Formula	Case	Method	Remark	2D elastic constant C11 of one layer [N/m]	2D elastic constant C12 of one layer [N/m]
parallel-stacked AlS bilayer (GaSe structure) along the AbbA BccB → AbbA CaaC sliding path	stacking written from the bottom layer up, anion sites capitalized	r2SCAN+rVV10	not checked against measurements	95.1	24.0
a bilayer of MoSSe (Se-Mo-S from the bottom) on MoSSe (S-Mo-Se from the bottom) sliding from AbA BcB to AbA CaC stacking	at -4% biaxial strain, sites lettered from the bottom, anions in capitals	LDA	not checked against measurements	183.1	36.2